Calculated properties

Within BEEF-vdW on rev-vdW-DF2 geometries, an ordered monolayer of the carboxylic acid C12H24O2 (R-COOH → RCOO* + ½ H2, R = undecyl) on adsorbate-free Ni(111) surface (3.85 molecules per nm², 1 per cell) (remark: this kind of calculation missed its lab check; such changes were mostly too negative) is found to have a coating-induced work function change of -1.08 eV. Within rev-vdW-DF2, an ordered monolayer of the carboxylic acid C3H6O2 (R-COOH → RCOO* + ½ H2, R = ethyl) on adsorbate-free Rh(111) surface (4.6 molecules per nm², 2 per cell) (remark: this kind of calculation missed its lab check; such changes were mostly too negative) is found to have a coating-induced work function change of -1.61 eV. Within r2SCAN+rVV10 on rev-vdW-DF2 geometries, an ordered monolayer of the carboxylic acid C19H38O2 (R-COOH → RCOO* + H*, R = octadecyl, H* on a surface anion) on adsorbate-free β-phase Ga2O3(010) (4.37 molecules per nm², 3 per cell) (remark: this kind of calculation missed its lab check; such changes were mostly too negative) is found to have a surface-dipole contribution to the work function change on coating (vacuum-level step, no band bending) of -1.07 eV. Within r2SCAN+rVV10 on rev-vdW-DF2 geometries, an ordered monolayer of the thiol C6H6S (R-SH → RS* + ½ H2, R = phenyl) on adsorbate-free Nb(110) surface (5.21 molecules per nm², 2 per cell) (remark: this kind of calculation missed its lab check; such changes were mostly too negative) is found to have a coating-induced work function change of -2.10 eV. An ordered monolayer of the phosphonic acid C6H2F5O3P (R-PO(OH)2 → RPO3H* + H*, R = pentafluorophenyl, H* on a surface anion) on unmodified AlN (10-10) surface (2.59 molecules per nm², 2 per cell) was studied in optB88-vdW on rev-vdW-DF2 geometries (remark: this kind of calculation missed its lab check; such changes were mostly too negative; protons moved, so the layer isn't quite the equation's product), where its surface-dipole contribution to the work function change on coating (vacuum-level step, no band bending) equals 2.18 eV. An ordered monolayer of the phosphonic acid C7H9O3P (R-PO(OH)2 → RPO3H* + H*, R = benzyl, H* on a surface anion) on bare anatase TiO2(101) (5.17 molecules per nm², 2 per cell) was studied in r2SCAN+rVV10 on rev-vdW-DF2 geometries (remark: this kind of calculation missed its lab check; such changes were mostly too negative; protons moved, so the layer isn't quite the equation's product), where its surface-dipole contribution to the work function change on coating (vacuum-level step, no band bending) equals -1.20 eV. Within optB88-vdW on rev-vdW-DF2 geometries, an ordered monolayer of the carboxylic acid C9H18O2 (R-COOH → RCOO* + ½ H2, R = octyl) on bare RuAl(110) (3.19 molecules per nm², 2 per cell) (remark: this kind of calculation missed its lab check; r2SCAN+rVV10's magnetism here may be an artefact; such changes were mostly too negative; noisy by about 0.05 eV) is found to have a coating-induced work function change of -1.24 eV. Within rev-vdW-DF2, an ordered monolayer of the phosphonic acid C18H39O3P (R-PO(OH)2 → RPO3H* + ½ H2, R = octadecyl) on bare WC(0001), ending in W (4.55 molecules per nm², 1 per cell) (remark: this kind of calculation missed its lab check; such changes were mostly too negative) is found to have a coating-induced work function change of -2.90 eV. An ordered monolayer of the phosphonic acid C8H19O3P (R-PO(OH)2 → RPO3H* + H*, R = octyl, H* on a surface anion) on bare tetragonal SrTiO3(001), TiO2-ended (4.95 molecules per nm², 3 per cell) was studied in rev-vdW-DF2 (remark: this kind of calculation missed its lab check; such changes were mostly too negative; a proton has passed between the heads, so the equation gives their average form), where its surface-dipole contribution to the work function change on coating (vacuum-level step, no band bending) equals -0.75 eV. An ordered monolayer of the thiol C6HF5S (R-SH → RS* + H*, R = pentafluorophenyl, H* on a surface anion) on unmodified GaN (10-10) surface (4.06 molecules per nm², 2 per cell) was studied in optB88-vdW on rev-vdW-DF2 geometries (remark: this kind of calculation missed its lab check; such changes were mostly too negative), where its surface-dipole contribution to the work function change on coating (vacuum-level step, no band bending) equals 0.91 eV. An ordered monolayer of the thiol C6HF5S (R-SH → RS* + ½ H2, R = pentafluorophenyl) on adsorbate-free Mo(110) surface (4.09 molecules per nm², 2 per cell) was studied in BEEF-vdW on rev-vdW-DF2 geometries (remark: this kind of calculation missed its lab check; such changes were mostly too negative), where its coating-induced work function change equals 0.42 eV. An ordered monolayer of the carboxylic acid C13H10O2 (R-COOH → RCOO* + H*, R = biphenyl-4-yl, H* on a surface anion) on bare (001)-oriented monoclinic HfO2 surface (2.53 molecules per nm², 2 per cell) was studied in BEEF-vdW on rev-vdW-DF2 geometries (remark: this kind of calculation missed its lab check; such changes were mostly too negative; the surface may rebuild to a lower form; includes a rearrangement of the surface), where its surface-dipole contribution to the work function change on coating (vacuum-level step, no band bending) equals -1.81 eV. Within rev-vdW-DF2, an ordered monolayer of the phosphonic acid C12H27O3P (R-PO(OH)2 → RPO3H* + H*, R = dodecyl, H* on a surface anion) on clean rutile GeO2(110) (2.8 molecules per nm², 1 per cell) (remark: this kind of calculation missed its lab check; sensitive to the slab's thickness; such changes were mostly too negative) is found to have a surface-dipole contribution to the work function change on coating (vacuum-level step, no band bending) of -2.38 eV. Within r2SCAN+rVV10 on rev-vdW-DF2 geometries, an ordered monolayer of the amine C6H7N (R-NH2 → RNH2*, R = phenyl) on adsorbate-free Pt(111) surface (3.75 molecules per nm², 1 per cell) (remark: this kind of calculation missed its lab check; such changes were mostly too negative) is found to have a coating-induced work function change of -2.72 eV. An ordered monolayer of the phosphonic acid C6H7O3P (R-PO(OH)2 → RPO3H* + ½ H2, R = phenyl) on unmodified NiAl (110) surface (3.46 molecules per nm², 2 per cell) was studied in rev-vdW-DF2 (remark: this kind of calculation missed its lab check; such changes were mostly too negative), where its coating-induced work function change equals -1.89 eV. An ordered monolayer of the carboxylic acid C9H18O2 (R-COOH → RCOO* + ½ H2, R = octyl) on adsorbate-free Re(0001) surface (3.81 molecules per nm², 1 per cell) was studied in rev-vdW-DF2 (remark: this kind of calculation missed its lab check; such changes were mostly too negative), where its coating-induced work function change equals -1.66 eV. Within rev-vdW-DF2, an ordered monolayer of the phosphonic acid C18H39O3P (R-PO(OH)2 → RPO3* + H2, R = octadecyl) on adsorbate-free Ru(0001) surface (3.97 molecules per nm², 1 per cell) (remark: this kind of calculation missed its lab check; such changes were mostly too negative) is found to have a coating-induced work function change of -1.15 eV. An ordered monolayer of the thiol C8H18S (R-SH → RS* + ½ H2, R = octyl) on uncoated θ-TaN(0001) whose outermost layer is Ta (4.48 molecules per nm², 1 per cell) was studied in r2SCAN+rVV10 on rev-vdW-DF2 geometries (remark: this kind of calculation missed its lab check; such changes were mostly too negative), where its coating-induced work function change equals -2.09 eV. Within BEEF-vdW on rev-vdW-DF2 geometries, an ordered monolayer of the phosphonic acid C8H19O3P (R-PO(OH)2 → RPO3H* + H*, R = octyl, H* on a surface anion) on clean rutile SnO2(110) (4.66 molecules per nm², 2 per cell) (remark: this kind of calculation missed its lab check; sensitive to the slab's thickness; such changes were mostly too negative; not every molecule is bonded to the surface; a proton has passed between the heads, so the equation gives their average form) is found to have a surface-dipole contribution to the work function change on coating (vacuum-level step, no band bending) of -1.52 eV. An ordered monolayer of the thiol C6H6S (R-SH → RS* + ½ H2, R = phenyl) on unmodified ZrN (100) surface (3.18 molecules per nm², 1 per cell) was studied in r2SCAN+rVV10 on rev-vdW-DF2 geometries (remark: this kind of calculation missed its lab check; such changes were mostly too negative), where its coating-induced work function change equals 1.01 eV. Within BEEF-vdW on rev-vdW-DF2 geometries, an ordered monolayer of the carboxylic acid C5H10O2 (R-COOH → RCOO* + ½ H2, R = butyl) on bare Pd(111) (3.81 molecules per nm², 1 per cell) (remark: this kind of calculation missed its lab check; r2SCAN+rVV10's magnetism here may be an artefact; such changes were mostly too negative) is found to have a coating-induced work function change of -0.76 eV. Within rev-vdW-DF2, an ordered monolayer of the thiol C6H5F9S (R-SH → RS* + H*, R = 1H,1H,2H,2H-perfluorohexyl, H* on a surface anion) on clean wz-ZnO(10-10) surface (2.98 molecules per nm², 1 per cell) (remark: this kind of calculation missed its lab check; such changes were mostly too negative) is found to have a surface-dipole contribution to the work function change on coating (vacuum-level step, no band bending) of 0.21 eV. An ordered monolayer of the sulfonic acid C10H5F17O3S (R-SO3H → RSO3* + H*, R = 1H,1H,2H,2H-perfluorodecyl, H* on a surface anion) on bare MgO(100) (3.79 molecules per nm², 2 per cell) was studied in r2SCAN+rVV10 on rev-vdW-DF2 geometries (remark: this kind of calculation missed its lab check; such changes were mostly too negative), where its surface-dipole contribution to the work function change on coating (vacuum-level step, no band bending) equals 2.56 eV. Within BEEF-vdW on rev-vdW-DF2 geometries, an ordered monolayer of the carboxylic acid C12H25NO2 (R-COOH → RCOO* + H*, R = 11-aminoundecyl, H* on a surface anion) on bare monoclinic WO3(001) (1.84 molecules per nm², 1 per cell) (remark: this kind of calculation missed its lab check; such changes were mostly too negative; protons moved, so the layer isn't quite the equation's product) is found to have a surface-dipole contribution to the work function change on coating (vacuum-level step, no band bending) of -0.92 eV. Within r2SCAN+rVV10 on rev-vdW-DF2 geometries, an ordered monolayer of the alkyne C12H5F17 (R-C≡CH → RCC* + ½ H2, R = 1H,1H,2H,2H-perfluorodecyl) on adsorbate-free Ta(110) surface (3.26 molecules per nm², 1 per cell) (remark: this kind of calculation missed its lab check; such changes were mostly too negative) is found to have a coating-induced work function change of 0.43 eV. An ordered monolayer of the carboxylic acid C12H24O3 (R-COOH → RCOO* + ½ H2, R = 11-hydroxyundecyl) on bare TiN(100) (4.48 molecules per nm², 2 per cell) was studied in BEEF-vdW on rev-vdW-DF2 geometries (remark: this kind of calculation missed its lab check; such changes were mostly too negative), where its coating-induced work function change equals 0.26 eV. An ordered monolayer of the carboxylic acid C9H18O2 (R-COOH → RCOO* + ½ H2, R = octyl) on adsorbate-free Cu(110) surface (4.46 molecules per nm², 2 per cell) was studied in rev-vdW-DF2 (remark: this kind of calculation missed its lab check; such changes were mostly too negative; a thicker slab binds a little more weakly), where its coating-induced work function change equals -0.34 eV. Within optB88-vdW on rev-vdW-DF2 geometries, an ordered monolayer of the thiol C6H5F9S (R-SH → RS* + ½ H2, R = 1H,1H,2H,2H-perfluorohexyl) on adsorbate-free Ir(111) surface (2.62 molecules per nm², 1 per cell) (remark: this kind of calculation missed its lab check; such changes were mostly too negative; noisy by about 0.05 eV) is found to have a coating-induced work function change of -0.49 eV. An ordered monolayer of the thiol C11H24OS (R-SH → RS* + ½ H2, R = 11-hydroxyundecyl) on bare Au(111) (5.49 molecules per nm², 2 per cell) was studied in r2SCAN+rVV10 on rev-vdW-DF2 geometries (remark: this kind of calculation missed its lab check; without the metal adatoms that real thiolates bind; such changes were mostly too negative; without the herringbone reconstruction), where its coating-induced work function change equals -0.82 eV. An ordered monolayer of the carboxylic acid C7H6O2 (R-COOH → RCOO* + H*, R = phenyl, H* on a surface anion) on bare α-Al2O3(1-102) (2.74 molecules per nm², 2 per cell) was studied in r2SCAN+rVV10 on rev-vdW-DF2 geometries (remark: this kind of calculation missed its lab check; such changes were mostly too negative), where its surface-dipole contribution to the work function change on coating (vacuum-level step, no band bending) equals -1.09 eV. Within r2SCAN+rVV10 on rev-vdW-DF2 geometries, an ordered monolayer of the alkyne C10H18 (Si-H* + R-C≡CH → Si-CH=CHR*, R = octyl) on Si(110), with one H on each top Si atom (4.79 molecules per nm², 2 per cell) (remark: this kind of calculation missed its lab check; such changes were mostly too negative) is found to have a surface-dipole contribution to the work function change on coating (vacuum-level step, no band bending) of -1.13 eV. Within rev-vdW-DF2, an ordered monolayer of the phosphonic acid C18H39O3P (R-PO(OH)2 → RPO3* + H2, R = octadecyl) on adsorbate-free Ag(111) surface (3.47 molecules per nm², 1 per cell) (remark: this kind of calculation missed its lab check; such changes were mostly too negative) is found to have a coating-induced work function change of 0.10 eV.